DFT results

1. hexagonal La2O3 [P-3m1], Ni on La's site, charge 0, spin 3/2, about C3v symmetry, nucleus: Ni with 4 O at 1.86 to 1.94 Å, part of the defect and with the most spin: PBEsol on HSE06 geometries (remark: transition-metal guests' couplings missed their lab check; the orbital term is left out, and may be large) ⁶¹Ni anisotropic hyperfine interaction constant b (A_∥ = a + 2b) 18.7 MHz
2. diamond cubic Si [Fd-3m], In on Si's site next to interstitial Ni, charge 0, spin 1/2, about Cs symmetry, nucleus: Ni with 5 Si at 2.27 to 2.37 Å and 1 In at 2.53 Å, part of the defect and with the most spin: HSE06 (remark: transition-metal guests' couplings missed their lab check; the orbital term is left out, and may be large) ⁶¹Ni anisotropic hyperfine interaction constant b (A_∥ = a + 2b) 42.9 MHz